DFT results

zincblende boron monoarsenide, vanadium hopping between interstitial positions, q=+1, unpaired electrons: 2 by r²SCAN (remark: this method missed its lab check) => migration barrier (in all three dimensions) 2.56 eV
GeO2, Na migration by the interstitial mechanism, rutile, charge +1 by r²SCAN (remark: this method missed its lab check) => migration barrier (along [0 0 1]) 0.23 eV
monoclinic ordered HgGeAs0.5P1.5 [C2, no. 5], Hg hopping between interstitial positions, ion charge: 2, path: the easiest by r²SCAN on a learned potential's paths => migration barrier 0.60 eV
θ-aluminum(III) oxide, vanadium hopping between interstitial positions, q=+2, unpaired electrons: 3 by r²SCAN (remark: r2SCAN's barrier changed by +0.36 eV from the smaller supercell to the larger, so it may not be converged in the cell's size; By the program's test, r2SCAN's top is a crossing of two electronic states, and not a smooth saddle) => migration barrier (along [0 1 0]) 0.77 eV, upper bound on the migration barrier (within the (2 0 -1) plane) 1.52 eV, upper bound on the migration barrier (in all three dimensions) 1.68 eV
ordered zincblende Si0.5Ge0.5, Pd hopping between interstitial positions, q=0 by r²SCAN => migration barrier (in all three dimensions) 0.32 eV
gallium mononitride, migration of the Sc_Ga–V_Ga pair, q=-3 by HSE06 => migration barrier (within the (0 0 1) plane) 2.31 eV, top of the highest hop in which the guest moves 1.63 eV
garnet Y3Al5O12, Ca hopping between interstitial positions, q=+2 by HSE06 => migration barrier (in all three dimensions) 1.10 eV
In3AlAs4 [P-43m], Al migration by the interstitial mechanism, charge: 3, path: the easiest by HSE06 on a learned potential's paths => migration barrier 1.30 eV
polar orthorhombic hafnium(IV) oxide, Fe hopping between interstitial positions, q=0, unpaired electrons: 2 by r²SCAN => migration barrier (along [0 0 1]) 1.57 eV, upper bound on the migration barrier (within the (0 1 0) plane) 1.82 eV, upper bound on the migration barrier (in all three dimensions) 3.13 eV
bulk 2H-tungsten(IV) selenide, N hopping between interstitial positions, q=-1 by r²SCAN => migration barrier (within the (0 0 1) plane) 2.58 eV, upper bound on the migration barrier (in all three dimensions) 3.97 eV
La2O3 [P-3m1], Zr migration by the vacancy mechanism, hexagonal, on La's site, paired with a vacancy of La, charge -2 by HSE06 => migration barrier (within the (0 0 1) plane) 1.68 eV, top of the highest hop in which the guest moves 1.76 eV
orthorhombic PdTmAs [Pnma, no. 62], As hopping between interstitial positions, path: the easiest by r²SCAN on a learned potential's paths => migration barrier 1.12 eV